Simulation summary

Crystal	Method	Remark	Enthalpy change of the reaction at 298 K [eV]
reaction 3 MoO2Br2(g) → Mo(s) + 2 MoOBr3(g) + 2 O2(g)	CCSD(T) with measured sublimation enthalpies	-	9.38
reaction RuCl2(CO)3(g) + 2 SiH(CH3)3(g) → Ru(s) + 2 SiCl(CH3)3(g) + 3 CO(g) + H2(g)	ωB97M-V with measured sublimation enthalpies	this method missed its lab check	-1.53